Calculated properties

Task: estimate the GGA-PBEsol result for Ti2TaNb3(001) (space group P-1) (film thickness 13.8 Å).
Answer: density of states within about 0.2 eV of the Fermi level 1.516 states/eV per atom

Q: What does r²SCAN give for NiTaO4 (space group I41md)?
A: The largest spin moment on one atom is 0.992 μB.

Task: estimate the r²SCAN result for Pd2Au6Al (space group C2/m).
Answer: density of states within about 0.2 eV of the Fermi level 0.297 states/eV per atom

Task: estimate the MS-B86bl result for UHg2 (space group P6/mmm).
Answer: density of states within about 0.2 eV of the Fermi level 1.199 states/eV per atom, mean Fermi velocity 2.099 10⁵ m/s, spin polarisation near the Fermi level 68.48 % and largest spin moment on one atom 2.990 μB

Task: estimate the BEEF-vdW result for Sr2Ca (space group I4/mmm).
Answer: calculated band gap 0.00 eV

Q: What does GGA-PBEsol give for a neutral vacant oxygen site (Va_O) in BaMgO2 (space group P3121) (36-atom cell, chemical potentials of the pure elements)?
A: The formation energy is 5.92 eV.

Q: What does r2SCAN+D3(BJ) give for K2AgAuC4 (space group Pmmm)?
A: The calculated band gap is 2.47 eV.

Task: estimate the GGA-PBEsol result for Au2Ag8In (space group C2/m).
Answer: density of states within about 0.4 eV of the Fermi level 0.269 states/eV per atom